{"formula": "LiLa2TaO6", "sg": "P2_1/c", "case": "+1% (001) biaxial strain", "xc": "PET-MAD-S 1.6 (machine-learned potential)", "strain energy Es [meV/atom]": 1.302, "half-trace of the in-plane stress tensor (compression negative) [GPa]": 1.555}
{"formula": "ScHfCu2", "sg": "Pm", "xc": "PBEsol", "remark": "doubtful", "mean distance to the closest neighbouring atom [Å]": 2.621, "cell parameter a [Å]": 3.222, "unit cell dimension b [Å]": 4.280, "c-axis length [Å]": 4.845, "β (conventional cell) [degrees]": 97.77, "average distance from the Hf site to its 7 nearest neighbors [Å]": 2.723}
{"formula": "BaCaZrTiO6", "sg": "F-43m", "xc": "PBEsol", "CBM effective mass [m0]": 0.57}
{"formula": "Sr2SeSO2", "sg": "Cm", "xc": "SevenNet-0 (machine-learned potential)", "remark": "doubtful: the cells may differ in a second way, such as a distortion that only some of them made, so their differences needn't come from the stated change", "relative energy vs. R3m ordering [meV/atom]": -2.765}
{"formula": "Sc2Se2Te", "sg": "I-4m2", "xc": "RPBE", "lowest Γ-point phonon frequency excluding acoustic modes (imaginary reported as negative) [1/cm]": 43.57}
{"formula": "wurtzite CdS", "sg": "P63mc", "experimental value": "electron mass 0.2 m_e (300 K)", "xc": "r²SCAN", "CBM effective mass [m0]": 0.16}
{"formula": "PbZnSe2", "sg": "P3m1", "xc": "PET-MAD-S 1.6 (machine-learned potential)", "remark": "without LO-TO splitting", "highest Γ-point phonon frequency [1/cm]": 205}
{"formula": "HfSiC2", "sg": "P3m1", "case": "+1.5% [1-100]/[0001] shear strain", "xc": "HSE06@PBE", "calculated bandgap energy [eV]": 1.86}